Computed values

With r2SCAN, we obtain for Ca3CePu2N6 [C2/m] a number of electrons in occupied 5f states per Pu atom of 4.9, a barycentre of the filled part of the Pu 5f band referenced to the valence band edge E_v of -1.41 eV, a number of electrons in occupied 2p states per N atom of 4.1 and a barycentre of the filled part of the N 2p band referenced to the valence band edge E_v of -2.42 eV.
With r2SCAN+rVV10, we obtain for C3H7O8Yb [P-1] a hole effective mass m_h* at 13° from the (100) normal of 33 m_e and a hole effective mass at 14° from [01−1] of 44 m_e.
With r2SCAN, we obtain for Ag2GeLa2Si [P3m1] an ε″ (interband, 3 eV) of 12 and an ε″ (interband, 5 eV) of 7.9.
With r2SCAN, we obtain for Ag8Ca3Sn [R3m] a PDOS(E_F) of calcium 3d orbitals per eV per atom of Ca of 0.30, a PDOS(E_F) of silver 4d orbitals per eV per atom of Ag of 0.032, a PDOS(E_F) of tin 5s orbitals per eV per atom of Sn of 0.041 and a PDOS(E_F) of tin 5p orbitals per eV per atom of Sn of 0.46.